r2SCAN run on K2Cd3O4 [C2/c] finished: energy separation between the two highest valence bands = 0.01 eV